Calculated properties

Crystal, Symmetry, System, Theory, Remark, Result
a-GeSe, -, "reaction Ge-Se + H2 → Ge-H + H-Se of one molecule with one Ge-Se bond, at one 2.52 Å bond picked as typical, with the attacked Ge bonded to 3 Se, and the leaving Se to 2 Ge at an angle of 109° to the bond", r²SCAN+rVV10, a learned potential made the glass; includes a lasting rearrangement of the glass, zero-point energy correction to the pre-reaction complex energy (relative to the free gas and the empty glass) 0.10 eV
amorphous InGaZnO4 with 6.9 OH per nm², -, "band of the bend of OH bonded to Sn (one mode per cell) at the reacting site after the step O-SnMe3* + H2O → O-SnMe2(OH)* + CH4 (earlier: SnMe4 binds at O-H and loses Me as CH4), 1.2 nm² cell", PBEsol, "not checked against measurements; one small patch, and a learned potential made the glass; another conformer than in r2SCAN+rVV10; the product may have lower forms; rough, from few k-points", "infrared intensity per cell, sum of the two in-plane polarizations 32 km/mol"
HfZrO4, Pc, "La on Hf's site next to Si on Hf's site, polar orthorhombic phase, Hf and Zr in alternate (001) planes, charge 0, spin 1/2, about C1 symmetry", DD-PBE0 on HSE06 geometries, "a lower, rearranged state exists", total spin population on the Hf atoms -0.01 electrons; total spin population on the La atoms 0.01 electrons; total spin population on the O atoms 1.01 electrons; total spin population on the Si atoms 0.00 electrons; total spin population on the Zr atoms -0.01 electrons
m-HfO2, -, "S incorporated on the O sublattice next to a Hf-site vacancy, in its lowest form at each charge", HSE06, an unsure charge correction; not checked against measurements, "V_rel (q = -4, EF = VBM) 8.9 Å3; relaxation volume in charge state -4 with the Fermi level at the conduction band minimum 8.7 Å3"